Simulation summary

Q: What does r2SCAN meta-GGA give for LaCu2O4 (I41/a)?
A: The volume is 12.0 Å^3/atom.

Task: estimate the r2SCAN meta-GGA result for orthorhombic Ba2PtO3 (Immm, No. 71).
Answer: volume 17.6 Å^3/atom